r2SCAN with spin-orbit coupling predicts that sulvanite Cu3NbS4 (P-43m) (temperature: 300, doping: 20) has a transport effective mass of electrons for n = 10²⁰ cm⁻³ at 300 K of 1.28 m_e, an n-type PF_max (300 K, τ = 10 fs) of 14.2 μW/(cm K²), a maximum n-type power factor along the best axis at 300 K (τ = 10 fs) of 14.2 μW/(cm K²), a hole m*_cond at p = 10²⁰ cm⁻³ and 300 K of 1.10 m_e, a p-type power factor maximised over carrier concentration at 300 K for a 10 fs scattering time of 13.8 μW/(cm K²) and a peak thermoelectric power factor (PF) for holes along the most favourable axis at 300 K with a constant relaxation time of 10 fs of 13.8 μW/(cm K²). r2SCAN with spin-orbit coupling gives stannite Cu2CdSnS4 (I-42m) (temperature: 300, doping: 20) a transport effective mass of electrons for n = 10²⁰ cm⁻³ at 300 K of 0.29 m_e, an n-type PF_max (300 K, τ = 10 fs) of 1.0 μW/(cm K²), a maximum n-type power factor along the best axis at 300 K (τ = 10 fs) of 1.2 μW/(cm K²), a hole m*_cond at p = 10²⁰ cm⁻³ and 300 K of 1.06 m_e, a p-type power factor maximised over carrier concentration at 300 K for a 10 fs scattering time of 16.0 μW/(cm K²) and a peak thermoelectric power factor (PF) for holes along the most favourable axis at 300 K with a constant relaxation time of 10 fs of 17.1 μW/(cm K²).